| compound | symmetry | case | theory | result | expt. |
|---|---|---|---|---|---|
| Pt5NiPdSi2 | I-4m2 | - | hybrid DFT (HSE06) | calculated band gap 0.0 eV | - |
| UAuSb2 | P4/nmm | +3% biaxial strain in the (001) plane, other dimensions held | hybrid DFT (HSE06) | calculated band gap 0.0 eV | - |
| Cs2GeCl5Br | I4mm | +3% uniaxial strain along [001], other dimensions held | hybrid DFT (HSE06) | effective mass of electrons 0.69 m0 | - |
| Y2ScInN4 | Pmm2 | - | PET-OMat-S (machine-learned potential) | V/N 14 Å3/atom | - |
| Y4Zn4AlPb | P4/m | -2.4% biaxial strain in the (100) plane | DFT (LDA) | density of electronic states g(E) within roughly 0.2 eV on either side of the Fermi level 0.687 states/eV per atom | - |
| FeSnPb2O6 | R3 | - | rVV10 | net magnetization 0.2 μB per atom | - |
| TiSnS2Se2 | C2/m | - | r2SCAN+rVV10 | density of electronic states g(E) within roughly 0.2 eV on either side of the Fermi level 0.183 states/eV per atom | - |
| W3VMn8 | P3m1 | +2.4% biaxial strain in the (0001) plane | LAK | density of electronic states g(E) within roughly 0.4 eV on either side of the Fermi level 1.273 states/eV per atom | - |
| BeMg2Te2Se | Cm | - | PET-MAD-S 1.6 (machine-learned potential) | formation energy per atom -0.9 eV per atom | - |
| CdMnOS | Pmmn | spins up-down-up-down | hybrid DFT (HSE06) | highest spin moment of any atom 4.312 μB | - |
| ScZr2In3 | Cmmm | - | r2SCAN-L | calculated band gap 0.0 eV | - |
| Ca3Al2In4 | C2/m | - | AM05 | density of electronic states g(E) within roughly 0.2 eV on either side of the Fermi level 0.447 states/eV per atom | - |
| Mg4Pt3Al | P4/mmm | on the lattice of Mg4Pt3In | r2SCAN-L | density of electronic states g(E) within roughly 0.2 eV on either side of the Fermi level 0.328 states/eV per atom | - |
| V4CrFe3 | P4/mmm | - | PET-OMat-S (machine-learned potential) | Voigt–Reuss–Hill shear modulus 73.82 GPa; VRH-averaged elastic modulus E 197.6 GPa; elastic tensor component C11 300.2 GPa; elastic tensor component C12 163.2 GPa; elastic tensor component C13 146.5 GPa; elastic tensor component C33 316.8 GPa | - |
| zinc-blende AlN | - | at 9 GPa | DFT-PBEsol | calculated band gap 3.2 eV | AlN (zinc blende, F-43m) at ambient pressure: band gap 5.34 eV (indirect) |
| MoTiGaC | P-3m1 | - | vdW-DF3-opt2 | density of electronic states g(E) within roughly 0.2 eV on either side of the Fermi level 0.309 states/eV per atom | - |